Calculated properties

Ag$_2$HgSiTe$_2$Se$_2$ (C2), (001) facet
functional: r2SCAN+rVV10
surface formation energy: 0.37 J/m^2

Nd2Hf2O7 (Fd-3m), (111) surface
functional: DFT (r2SCAN)
surface formation energy: 1.22 J/m^2